With PBE, we obtain for LiNbO3-type zinc metastannate(11-20) surface (R3c) (thickness t = 10.7 Å) an electron affinity χ of 6.1 eV. Calculations on BeCd2SSe2(010) surface (Imm2) (thickness t = 6.1 Å) with SCAN yield an electron affinity χ of 3.7 eV.